At the r2SCAN ΔSCF level, the Zn(Cu)-Na(Cu) complex in cuprite (Cu2O) (charge -1, atom: Na with 4 O at 2.16 to 2.48 Å, part of the defect) (remark: such values missed their lab check, which had only other elements) shows a Na 1s core-level shift with respect to Na_Cu in the 0 charge state of -0.68 eV, a Na 1s initial-state CLS vs. Na_Cu (q = 0) of -0.70 eV and a final-state contribution to the Na 1s core-level shift relative to Na on the Cu site in charge state 0 of 0.02 eV.